{"compound": "Zr₆CrAs₂", "space_group": "P6̄2m, #189", "system": "at a pressure of 5 GPa", "method": "r2SCAN", "change in volume [%]": -3.651}
{"compound": "ZnAu₂Ga", "space_group": "P6₃/mmc, #194", "system": "at a pressure of 7.5 GPa", "method": "r2SCAN", "change in volume [%]": -5.372}
{"compound": "Chevrel-phase Mo₃S₄", "system": "at a pressure of 3 GPa", "method": "r2SCAN", "change in volume [%]": -3.643}
{"compound": "Sc₆S₂Se₂Te₅", "space_group": "C2/m, #12", "system": "at a pressure of 1 GPa", "method": "HSE06+D3", "change in volume [%]": -3.812}
{"compound": "Ti2Rh", "space_group": "I4/mmm", "system": "at 2.5 GPa", "method": "r2SCAN", "change in volume [%]": -1.405}
{"compound": "Na₂ZnSnSe₄", "space_group": "I4̄2m, #121", "system": "at a pressure of 4 GPa", "method": "HSE06", "change in volume [%]": -10.71}
{"compound": "indium monosulfide (InS)", "space_group": "P6₃/mmc, #194", "system": "at a pressure of 2 GPa", "method": "HSE06+D3", "change in volume [%]": -6.705}
{"compound": "Mg₃Cd₂HgSe₆", "space_group": "P3m1, #156", "system": "at a pressure of 8 GPa", "method": "HSE06", "change in volume [%]": -11.64}